DFT results

rVV10 run on HfSnS3Te (P3m1) (remark: doubtful) finished: density of states within about 0.4 eV of the Fermi energy = 0.383 states/eV per atom
sX-LDA run on BaSrZnP2 (Cmc21), (100) surface, 4.2 Å film finished: calculated energy band gap = 1.19 eV
PET-MAD-S 1.6 (machine-learned potential) run on Ba3NF3 (P21/m) finished: bulk modulus K = 46 GPa
MS0 run on Hf2TiSe4Te2 (C2/m), sheet, 1 layer (remark: doubtful: it includes the strain energy of another functional's geometry) finished: E_form = -1.11 eV atom⁻¹
PET-OMAD-S (machine-learned potential) run on PdAgSn4 (P4/mmm), Ge substitutional on Sn (Ge_Sn), on 1 of 16 sublattice sites finished: substitutional energy = 0.37 eV
PBEsol run on alpha-CuGaO2, Zr substitutional on Cu (Zr_Cu), x_Zr = 25% (remark: doubtful: the moment doesn't fit the electron count, so bands are partly filled on this k-mesh) finished: M_tot per cell = 1.118 μB, largest local magnetic moment (spin contribution) = 0.275 μB
HSE06 run on MnCo2Bi3S6 (C2/m) (remark: doubtful) finished: E_form = -0.43 eV atom⁻¹
PET-OMat-S (machine-learned potential) run on Ta2Rh3 (Fdd2) (remark: without LO-TO splitting) finished: top zone-centre optical mode = 240 cm-1